First-principles data

## TiZrS3Se (P3m1), In substituting for Zr, 1 in 4
r2SCAN results
calculated widest gap near the Fermi level: 0.233 eV
calculated gap between filled and empty levels: 0.000 eV

## calcite-type MnCO₃, neutral oxygen self-interstitial (Oᵢ), 40-atom cell
r2SCAN+rVV10 results
calculated widest gap near the Fermi level: 2.778 eV
calculated gap between filled and empty levels: 2.778 eV

## MgInAlO₄ (R3m)
HSE06@PBE results
calculated widest gap near the Fermi level: 4.266 eV
calculated gap between filled and empty levels: 4.266 eV

## Zr₃Ge₃N₈ (R3)
HSE06@PBE results
calculated widest gap near the Fermi level: 3.412 eV
calculated gap between filled and empty levels: 3.412 eV